compound & system & theory & remark & net s spin on the atom (in its PAW sphere) [electrons] & net p spin on the atom (in its PAW sphere) [electrons] \\
\hline
a-InGaZnO4 at a low density of 4.75 g/cm³ & O atom (neighbours Ga at 1.83 Å (which has 4 O), Zn at 2.00 Å (3 O), In at 2.09 Å (4 O); 2.55 Å from the defect) at interstitial H (charge 0; as H on metal; nearest metals In at 1.8 Å, Ga at 3.0 Å, Ga at 3.6 Å, Zn at 3.6 Å and Zn at 4.3 Å) & HSE06 on r²SCAN geometries & a learned potential made the glass; the structure isn't a minimum in HSE06; this form is never the stable one in HSE06 & 0.006 & 0.188 \\